Formula & System & Method & Remark & Smallest bonded Si–Co distance [Å] & Length of the longest silicon–cobalt bond [Å] & Minimum bond distance r_min(Si–Si) [Å] & max. Si-Si bond distance [Å] & Surface–adsorbate Si–Si bond distance [Å] \\
\hline
bare CoSi2(111), ending in a Si-Co-Si trilayer & surface Si atom (bonded to 3 Co and 3 Si, and to Si of the adsorbate; level with the adsorbate-free surface's top heavy atom; one of 2 alike) beside reacted SiH2I2 (split into SiH2 (on Co and Si) and 2 × I (on Co and Si)), coverage 0.91 per nm² & r2SCAN+rVV10 & other products may be lower & 2.21 & 2.26 & 2.59 & 2.62 & 2.52 \\